According to r2SCAN, the point defect Bi_Si in monoclinic Li4Ca2MgSi2N6 (C2/m) (substitution level 1/4) has a unit cell dimension a of 6.081 angstrom, a cell length b of 10.11 angstrom, a lattice constant c of 5.650 angstrom, a ⟨d⟩ from the doped site to its 4 NNs of 2.188 angstrom and a per-atom volume change ΔV/V0 of 8.213 %.
According to r2SCAN, Lu substituting for Cd in chalcopyrite CdGeAs2 (I-42d) (1 in 8) has a unit cell dimension a of 6.031 angstrom, a lattice constant c of 11.34 angstrom, a ⟨d⟩ from the doped site to its 4 NNs of 2.726 angstrom and a per-atom volume change ΔV/V0 of 1.854 %.
According to r2SCAN, rhombohedral CaNbO3 (R-3m) has a unit cell dimension a of 5.652 angstrom, a lattice constant c of 6.926 angstrom, a crystal density of 4.706 g/cm^3, a mean nearest-neighbour (NN) spacing of 2.164 angstrom and a mean separation ⟨d⟩ between calcium and its 12 closest neighbors of 2.826 angstrom.
According to r2SCAN, Sc2SiSe (R-3m) has a unit cell dimension a of 3.848 angstrom, a lattice constant c of 19.32 angstrom, a crystal density of 3.961 g/cm^3, a mean nearest-neighbour (NN) spacing of 2.718 angstrom and a mean separation ⟨d⟩ between selenium and its 6 closest neighbors of 2.798 angstrom.
At the r2SCAN level, the point defect O_N (site 2 of 2) in hexagonal Hf4InN3 (P6_3/mmc) (substitution level 1/18) shows a unit cell dimension a of 3.213 angstrom, a lattice constant c of 25.32 angstrom, a ⟨d⟩ from the doped site to its 6 NNs of 2.301 angstrom and a per-atom volume change ΔV/V0 of 0.079 %.
According to r2SCAN, the point defect Sn_Sb in rhombohedral Rb3Na2AuSb2 (R-3m) (substitution level 1/8) has a unit cell dimension a of 5.813 angstrom, a lattice constant c of 28.38 angstrom, an avg. dopant–NN distance of 2.666 angstrom and a per-atom volume change ΔV/V0 of 0.671 %.
According to PBEsol, Ga substituting for Co in Ru2Ir9Co (P4/mmm) (1 in 4) has a unit cell dimension a of 3.798 angstrom, a lattice constant c of 11.40 angstrom, a ⟨d⟩ from the doped site to its 12 NNs of 2.709 angstrom and a per-atom volume change ΔV/V0 of 0.582 %.
According to r2SCAN+rVV10, triclinic V2Pt2S3Se5 (P1) has a unit cell dimension a of 3.547 angstrom, a cell length b of 5.860 angstrom and a lattice constant c of 12.09 angstrom.
According to r2SCAN+rVV10, the point defect Cr_Ta in monoclinic HfTaSe2Te2 (Cm) (25% Cr doping) has a unit cell dimension a of 14.55 angstrom, a cell length b of 3.743 angstrom, a lattice constant c of 6.466 angstrom, a ⟨d⟩ from the doped site to its 6 NNs of 2.665 angstrom and a per-atom volume change ΔV/V0 of 0.985 %.
At the r2SCAN level, the point defect Sb_Se (next to 2 Mo and 1 W) in a sheet of WMoS2Se2 (substitution level 1/12) shows a unit cell dimension a of 3.250 angstrom, a cell length b of 5.632 angstrom, a thickness between the outermost atoms of 3.576 angstrom and a change in the in-plane area per atom of 0.091 %.
According to r2SCAN+rVV10, the point defect Se_Te (site 3 of 4) in trigonal GeBi4Te7 (P-3m1) (substitution level 1/21) has a unit cell dimension a of 4.350 angstrom, a lattice constant c of 24.21 angstrom, a ⟨d⟩ from the doped site to its 3 NNs of 2.878 angstrom and a per-atom volume change ΔV/V0 of -0.698 %.
At the PBEsol level, the point defect Sr_Gd in tetragonal GdVO4 (gadolinium vanadate) (I4_1/amd) (substitution level 1/6) shows a unit cell dimension a of 7.229 angstrom, a lattice constant c of 6.334 angstrom, a ⟨d⟩ from the doped site to its 8 NNs of 2.491 angstrom and a per-atom volume change ΔV/V0 of 1.847 %.
According to r2SCAN, monoclinic CuSi2P3 (Cm) has a unit cell dimension a of 6.432 angstrom, a cell length b of 11.03 angstrom, a lattice constant c of 3.683 angstrom, a crystal density of 3.296 g/cm^3, a mean nearest-neighbour (NN) spacing of 2.235 angstrom and a mean separation ⟨d⟩ between copper and its 4 closest neighbors of 2.260 angstrom.
At the r2SCAN level, the point defect Mn_Cu in tetragonal CuInTe2 (copper indium telluride) (I-42d) (substitution level 1/10) shows a unit cell dimension a of 6.269 angstrom, a lattice constant c of 12.57 angstrom, a ⟨d⟩ from the doped site to its 4 NNs of 2.730 angstrom and a per-atom volume change ΔV/V0 of 1.877 %.
According to r2SCAN, the point defect Ag_Si in silicon-III (substitution level 1/64) has a unit cell dimension a of 6.648 angstrom, a ⟨d⟩ from the doped site to its 4 NNs of 2.479 angstrom and a per-atom volume change ΔV/V0 of 0.026 %.
At the r2SCAN level, the point defect Nb_Ti in orthorhombic TiNi2Cu (Pmmn) (substitution level 1/8) shows a unit cell dimension a of 4.208 angstrom, a cell length b of 5.133 angstrom, a lattice constant c of 4.397 angstrom, a ⟨d⟩ from the doped site to its 12 NNs of 2.585 angstrom and a per-atom volume change ΔV/V0 of 0.639 %.